First-principles data

Formula & Symmetry & System & Functional & Result \\
\hline
AuCrSnSe3 & Cmcm & 197Au Mössbauer spectrum & r2SCAN & ΔE$_{Q}$(Au) -3.80 mm/s; V$_{zz}$ at the Au nucleus -35.8 ×10²¹ V/m²; gold electric field gradient (EFG) asymmetry parameter 0.07 \\
orthorhombic SrIr$_{2}$Al$_{3}$ & Cmcm, orthorhombic & 193Ir Mössbauer effect & r2SCAN & ΔE$_{Q}$(Ir) -4.84 mm/s; V$_{zz}$ at the Ir nucleus -31.4 ×10²¹ V/m²; iridium electric field gradient (EFG) asymmetry parameter 0.04 \\
rhombohedral La$_{8}$Ir$_{3}$PTe$_{4}$ & R$\bar{3}$m, rhombohedral & 193Ir Mössbauer effect & r²SCAN+rVV10 & ΔE$_{Q}$(Ir) -1.97 mm/s; V$_{zz}$ at the Ir nucleus -12.7 ×10²¹ V/m²; iridium electric field gradient (EFG) asymmetry parameter 0.09 \\
CaAu2ZnGa & I-4m2 & 197Au Mössbauer spectrum & r2SCAN & ΔE$_{Q}$(Au) -1.82 mm/s; V$_{zz}$ at the Au nucleus -16.6 ×10²¹ V/m²; gold electric field gradient (EFG) asymmetry parameter 0.46 \\
orthorhombic CmRhIr & Imma, orthorhombic & 193Ir Mössbauer effect & r2SCAN & ΔE$_{Q}$(Ir) -3.29 mm/s; V$_{zz}$ at the Ir nucleus -21.2 ×10²¹ V/m²; iridium electric field gradient (EFG) asymmetry parameter 0.17 \\
orthorhombic MnRh$_{4}$Ir & Cmmm, orthorhombic & 193Ir Mössbauer effect & r2SCAN & ΔE$_{Q}$(Ir) -0.98 mm/s; V$_{zz}$ at the Ir nucleus -6.32 ×10²¹ V/m²; iridium electric field gradient (EFG) asymmetry parameter 0.22 \\
orthorhombic Sc$_{2}$IrCuIn$_{4}$ & Amm2, orthorhombic & 193Ir Mössbauer effect & r2SCAN & ΔE$_{Q}$(Ir) 1.99 mm/s; V$_{zz}$ at the Ir nucleus 12.5 ×10²¹ V/m²; iridium electric field gradient (EFG) asymmetry parameter 0.44 \\
Sc2Mg2AuCd3 & P-4m2 & 197Au Mössbauer spectrum & r2SCAN & ΔE$_{Q}$(Au) -0.08 mm/s \\
rhombohedral Sc$_{3}$IrO & R$\bar{3}$c, rhombohedral & 193Ir Mössbauer effect & r2SCAN & ΔE$_{Q}$(Ir) -4.77 mm/s; V$_{zz}$ at the Ir nucleus -30.9 ×10²¹ V/m²; iridium electric field gradient (EFG) asymmetry parameter 0.00 \\
SrAuSi & P213 & 197Au Mössbauer spectrum & r2SCAN & ΔE$_{Q}$(Au) 3.79 mm/s; V$_{zz}$ at the Au nucleus 35.8 ×10²¹ V/m²; gold electric field gradient (EFG) asymmetry parameter 0.00 \\
cubic BaAuP & P2$_{1}$3, cubic & 197Au Mössbauer effect & r²SCAN+rVV10 & ΔE$_{Q}$(Au) 6.38 mm/s; V$_{zz}$ at the Au nucleus 60.2 ×10²¹ V/m²; gold electric field gradient (EFG) asymmetry parameter 0.00 \\
monoclinic Ca$_{3}$CoIrO$_{6}$ & C2/c, monoclinic & 193Ir Mössbauer effect & r2SCAN & ΔE$_{Q}$(Ir) 4.23 mm/s; V$_{zz}$ at the Ir nucleus 25.6 ×10²¹ V/m²; iridium electric field gradient (EFG) asymmetry parameter 0.67 \\
tetragonal YIr$_{2}$Ga$_{2}$ & I4/mmm, tetragonal & 193Ir Mössbauer effect & r2SCAN & ΔE$_{Q}$(Ir) 2.10 mm/s; V$_{zz}$ at the Ir nucleus 13.6 ×10²¹ V/m²; iridium electric field gradient (EFG) asymmetry parameter 0.00 \\
tetragonal LaEuIr$_{2}$B$_{2}$N$_{2}$ & P4mm, tetragonal & 193Ir Mössbauer effect & r2SCAN & ΔE$_{Q}$(Ir) 6.63 mm/s; V$_{zz}$ at the Ir nucleus 43.0 ×10²¹ V/m²; iridium electric field gradient (EFG) asymmetry parameter 0.00 \\
La6NiAu2 & P21/c & 197Au Mössbauer spectrum & r2SCAN & ΔE$_{Q}$(Au) 1.78 mm/s; V$_{zz}$ at the Au nucleus 15.9 ×10²¹ V/m²; gold electric field gradient (EFG) asymmetry parameter 0.60 \\
orthorhombic Mg$_{8}$CuAu$_{2}$ & Immm, orthorhombic & 197Au Mössbauer effect & r2SCAN & ΔE$_{Q}$(Au) -0.30 mm/s; V$_{zz}$ at the Au nucleus -2.82 ×10²¹ V/m²; gold electric field gradient (EFG) asymmetry parameter 0.15 \\
SrIr2Zn9 & I41/amd & 193Ir Mössbauer spectrum & r2SCAN & ΔE$_{Q}$(Ir) 2.46 mm/s; V$_{zz}$ at the Ir nucleus 15.0 ×10²¹ V/m²; iridium electric field gradient (EFG) asymmetry parameter 0.65 \\
LaIr4In2Ge4 & I-42m & 193Ir Mössbauer spectrum & r2SCAN & ΔE$_{Q}$(Ir) -1.95 mm/s; V$_{zz}$ at the Ir nucleus -12.6 ×10²¹ V/m²; iridium electric field gradient (EFG) asymmetry parameter 0.09 \\
MoCrIr2 & P4/mmm & 193Ir Mössbauer spectrum & r2SCAN & ΔE$_{Q}$(Ir) 1.21 mm/s; V$_{zz}$ at the Ir nucleus 7.87 ×10²¹ V/m²; iridium electric field gradient (EFG) asymmetry parameter 0.00 \\
orthorhombic MgIr$_{2}$In$_{2}$ & Immm, orthorhombic & 193Ir Mössbauer effect & r2SCAN & ΔE$_{Q}$(Ir) -4.29 mm/s; V$_{zz}$ at the Ir nucleus -27.6 ×10²¹ V/m²; iridium electric field gradient (EFG) asymmetry parameter 0.22 \\
tetragonal NiPt$_{6}$Au & P4/mmm, tetragonal & 197Au Mössbauer effect & r2SCAN & ΔE$_{Q}$(Au) 0.24 mm/s; V$_{zz}$ at the Au nucleus 2.24 ×10²¹ V/m²; gold electric field gradient (EFG) asymmetry parameter 0.00 \\
monoclinic Pd$_{3}$IrTe$_{8}$ & C2/m, monoclinic & 193Ir Mössbauer effect & r²SCAN+rVV10 & ΔE$_{Q}$(Ir) 1.39 mm/s; V$_{zz}$ at the Ir nucleus 8.88 ×10²¹ V/m²; iridium electric field gradient (EFG) asymmetry parameter 0.32 \\
monoclinic Ag$_{3}$IrF$_{7}$ & Cm, monoclinic & 193Ir Mössbauer effect & r2SCAN & ΔE$_{Q}$(Ir) -5.93 mm/s; V$_{zz}$ at the Ir nucleus -38.3 ×10²¹ V/m²; iridium electric field gradient (EFG) asymmetry parameter 0.16 \\
tetragonal Zr$_{2}$IrAl$_{8}$ & P4/mmm, tetragonal & 193Ir Mössbauer effect & r2SCAN & ΔE$_{Q}$(Ir) 1.92 mm/s; V$_{zz}$ at the Ir nucleus 12.5 ×10²¹ V/m²; iridium electric field gradient (EFG) asymmetry parameter 0.00 \\
monoclinic RhIrAs$_{6}$ & C2/m, monoclinic & 193Ir Mössbauer effect & r2SCAN & ΔE$_{Q}$(Ir) -0.37 mm/s; V$_{zz}$ at the Ir nucleus -2.38 ×10²¹ V/m²; iridium electric field gradient (EFG) asymmetry parameter 0.14 \\
orthorhombic Ti$_{2}$IrZn$_{2}$ & Cmmm, orthorhombic & 193Ir Mössbauer effect & r2SCAN & ΔE$_{Q}$(Ir) -0.50 mm/s; V$_{zz}$ at the Ir nucleus -3.13 ×10²¹ V/m²; iridium electric field gradient (EFG) asymmetry parameter 0.42 \\
tetragonal La$_{2}$Ni$_{3}$AuSn$_{4}$ & P$\bar{4}$m2, tetragonal & 197Au Mössbauer effect & r2SCAN & ΔE$_{Q}$(Au) -0.67 mm/s; V$_{zz}$ at the Au nucleus -6.36 ×10²¹ V/m²; gold electric field gradient (EFG) asymmetry parameter 0.00 \\
tetragonal Ba$_{8}$Pd$_{5}$Au & I$\bar{4}$, tetragonal & 197Au Mössbauer effect & r2SCAN & ΔE$_{Q}$(Au) -1.32 mm/s; V$_{zz}$ at the Au nucleus -12.5 ×10²¹ V/m²; gold electric field gradient (EFG) asymmetry parameter 0.00 \\
Pd2AuTe3 & P-3m1 & 197Au Mössbauer spectrum & r2SCAN & ΔE$_{Q}$(Au) -0.52 mm/s; V$_{zz}$ at the Au nucleus -4.88 ×10²¹ V/m²; gold electric field gradient (EFG) asymmetry parameter 0.00 \\
Ca6AuBi5 & Cmmm & 197Au Mössbauer spectrum & r²SCAN+rVV10 & ΔE$_{Q}$(Au) 0.46 mm/s; V$_{zz}$ at the Au nucleus 3.92 ×10²¹ V/m²; gold electric field gradient (EFG) asymmetry parameter 0.84 \\
Cu8AuAl2 & C2/m & 197Au Mössbauer spectrum & r2SCAN & ΔE$_{Q}$(Au) 0.51 mm/s; V$_{zz}$ at the Au nucleus 4.21 ×10²¹ V/m²; gold electric field gradient (EFG) asymmetry parameter 0.92 \\
triclinic PdAuF$_{6}$ & P$\bar{1}$, triclinic & 197Au Mössbauer effect & r2SCAN & ΔE$_{Q}$(Au) -3.22 mm/s; V$_{zz}$ at the Au nucleus -30.2 ×10²¹ V/m²; gold electric field gradient (EFG) asymmetry parameter 0.18 \\